{"compound": "transformation of Si(OH)2(NH2)(OSiH3) plus H2O into Si(OH)3(NH2) plus SiH3(OH) under aqueous conditions", "system": "undissociated species, c = 1 mol/L, pure H2O as implicit solvent only", "method": "LC-ωPBE-D3(BJ)/SMD//B3LYP-D4", "remark": "checked against only a few measurements", "reaction Gibbs energy Δ_rG at 25 °C [kJ/mol]": 6.9}